First-principles data

Task: estimate the BEEF-vdW result for spinel CdAl2O4 ([110], [001] shear strain component = +4.5%).
Answer: theoretical E_gap 2.57 eV

Task: estimate the HISS result for monoclinic In5Sb3As2 (space group C2, No. 5).
Answer: theoretical E_gap 0.66 eV
In experiments on InAs0.4Sb0.6 (alloy, F-43m), the optical gap is 0.1 eV (298 K, approximate composition of gap minimum; may be raised by Moss-Burstein shift, optical absorption).

Q: What does WC give for zinc-blende AlP (ε_biax = +3% in the (111) plane, all other strains zero)?
A: The theoretical E_gap is 1.39 eV.
In experiments on unstrained AlP (sphalerite, F-43m), the band gap is 2.5 eV (298 K).

Q: What does HSE give for tetragonal lithium barium thallium antimonide (LiBaTlSb2) (space group I-4m2, No. 119)?
A: The theoretical E_gap is 0.00 eV.

Task: estimate the GGA-PBEsol result for monoclinic Cd6SeS3Te2 (space group C2, No. 5) ([100], [010] shear strain component = +2.4%).
Answer: theoretical E_gap 0.46 eV

Q: What does DSH give for tetragonal cesium magnesium cadmium phosphide (Cs2MgCdP2) (space group P-4m2, No. 115)?
A: The theoretical E_gap is 1.93 eV.

Q: What does MS2 give for SrLuZn2Si2 (space group P-3m1) (on the lattice of SrLaZn2Si2)?
A: The theoretical E_gap is 0.00 eV.

Task: estimate the HSE12 result for LaYCo (space group Immm) (+1.6% uniaxial strain along [100]).
Answer: theoretical E_gap 0.00 eV